Simulation summary

| Formula | Symmetry | Case | Method | Remark | Result |
|---|---|---|---|---|---|
| Sc3Se2S2 | C2/m | +2% biaxial strain in the (001) plane | GGA-PBEsol | - | lowest optical phonon at the zone centre (negative if imaginary) 100.8 cm⁻¹ |
| CaAuAs | P-6m2 | +3% uniaxial strain along [1-100] | HSE | - | lowest optical phonon at the zone centre (negative if imaginary) 47.54 cm⁻¹ |
| SnNbBa2O6 | No. 123 | - | r²SCAN | - | lowest optical phonon at the zone centre (negative if imaginary) -67.18 cm⁻¹ |
| Mo2Rh3Ni | P-6m2 | - | r²SCAN | doubtful | lowest optical phonon at the zone centre (negative if imaginary) 68.33 cm⁻¹ |
| Pt2Hf2Se7Te | No. 156 | - | rVV10 | - | lowest optical phonon at the zone centre (negative if imaginary) 17.10 cm⁻¹ |
| RuTa2Ti2 | No. 139 | constrained to the Ti2Mo2Ru lattice | GGA-PBEsol | - | lowest optical phonon at the zone centre (negative if imaginary) 111.0 cm⁻¹ |
| TiFe2Ga | Fm-3m | - | GGA-PBEsol | - | lowest optical phonon at the zone centre (negative if imaginary) 230.0 cm⁻¹ |
| TiYSe | No. 129 | - | r²SCAN | - | lowest optical phonon at the zone centre (negative if imaginary) 71.62 cm⁻¹ |
| Cu2CdBaP2 | No. 164 | constrained to the BaMgCu2P2 lattice | r²SCAN | - | lowest optical phonon at the zone centre (negative if imaginary) 85.83 cm⁻¹ |
| HgCu2SiSe4 | No. 121 | - | PET-OMAD-S (machine-learned potential) | - | lowest optical phonon at the zone centre (negative if imaginary) 33.70 cm⁻¹ |
| monoclinic TaBiBa2O6 | - | under biaxial strain of +1% in the (100) plane | GGA-PBEsol | - | lowest optical phonon at the zone centre (negative if imaginary) 53.40 cm⁻¹; mean electronic relative permittivity 5.689; long-wavelength refractive index (mean over directions) 2.385 |
| dicopper tin trisulfide | No. 44 | under biaxial strain of -1% in the (001) plane | MACE-MPA-0 (machine-learned potential) | - | lowest optical phonon at the zone centre (negative if imaginary) 68.31 cm⁻¹ |
| defect chalcopyrite zinc aluminum telluride | - | - | GGA-PBEsol | - | lowest optical phonon at the zone centre (negative if imaginary) 60.60 cm⁻¹; mean lattice thermal conductivity at 300 K 4.519 W/(m K); lattice thermal conductivity across the c axis at 300 K 4.340 W/(m K); lattice thermal conductivity along the c axis at 300 K 4.877 W/(m K); mean lattice thermal conductivity at 300 K with a single isotope of each element 4.639 W/(m K) |
| Y3LaO6 | No. 146 | - | r²SCAN | - | lowest optical phonon at the zone centre (negative if imaginary) 127.8 cm⁻¹; mean electronic relative permittivity 3.991; long-wavelength refractive index (mean over directions) 1.998; birefringence (extraordinary less ordinary index) -0.053 |
| GaIn3Te2Se2 | No. 160 | under +2.25% shear between [1-100] and [11-20] | rVV10 | - | lowest optical phonon at the zone centre (negative if imaginary) 18.33 cm⁻¹ |
| stannic selenide | No. 166 | under 3 GPa | vdW-DF3-opt1 | - | lowest optical phonon at the zone centre (negative if imaginary) 105.0 cm⁻¹ |
| nickel monogermanide | No. 129 | constrained to the NiSi lattice | LDA | - | lowest optical phonon at the zone centre (negative if imaginary) 158.7 cm⁻¹ |
| ZnPd3 | No. 221 | - | PET-OMAD-S (machine-learned potential) | - | lowest optical phonon at the zone centre (negative if imaginary) 137.8 cm⁻¹ |
| SC16 GaAs | Pa-3 | +2% uniaxial strain along [001] | GFN1-xTB (tight binding) | - | lowest optical phonon at the zone centre (negative if imaginary) 51.73 cm⁻¹ |
| Pd2LaMgLi | No. 119 | uniaxial strain ∥ [100]: +0.8% | r²SCAN | - | lowest optical phonon at the zone centre (negative if imaginary) 80.38 cm⁻¹ |
| L21 Co2MnSi | - | under biaxial strain of +0.5% in the (001) plane | GGA-PBEsol | - | lowest optical phonon at the zone centre (negative if imaginary) 259.8 cm⁻¹ |
| CdInLa2 | No. 123 | - | GGA-PBEsol | - | lowest optical phonon at the zone centre (negative if imaginary) 76.63 cm⁻¹ |
| trizinc divanadate | No. 2 | under 15 GPa | MACE-MPA-0 (machine-learned potential) | - | lowest optical phonon at the zone centre (negative if imaginary) -43.83 cm⁻¹ |
| Si7C | No. 6 | - | GGA-PBEsol | - | lowest optical phonon at the zone centre (negative if imaginary) 75.96 cm⁻¹ |
| PtPdSc2Ca | No. 63 | - | GGA-PBEsol | - | lowest optical phonon at the zone centre (negative if imaginary) 59.66 cm⁻¹ |
| Al5Nb | No. 8 | - | SevenNet-l3i5 (machine-learned potential) | - | lowest optical phonon at the zone centre (negative if imaginary) 112.4 cm⁻¹ |
| barium aluminum oxide | No. 182 | +1.5% [1-100] uniaxial strain, lateral dimensions fixed | PET-MAD-S 1.6+D3(BJ) (machine-learned potential) | - | lowest optical phonon at the zone centre (negative if imaginary) 59.17 cm⁻¹ |
| VAg3Te4 | No. 215 | - | PET-OMAD-S+D3(BJ) (machine-learned potential) | - | lowest optical phonon at the zone centre (negative if imaginary) 26.17 cm⁻¹ |
| ZnMgSiO4 | No. 74 | - | r²SCAN | - | lowest optical phonon at the zone centre (negative if imaginary) 166.2 cm⁻¹; mean lattice thermal conductivity at 300 K 15.31 W/(m K); mean lattice thermal conductivity at 300 K with a single isotope of each element 15.69 W/(m K) |
| PdZr2Hf | No. 123 | - | GGA-PBEsol | - | lowest optical phonon at the zone centre (negative if imaginary) 91.71 cm⁻¹ |
| Al2S2IBr | No. 8 | - | rVV10 | - | lowest optical phonon at the zone centre (negative if imaginary) 35.90 cm⁻¹ |
| BaMgPd2In2 | P-3m1 | - | r²SCAN | - | lowest optical phonon at the zone centre (negative if imaginary) 50.31 cm⁻¹ |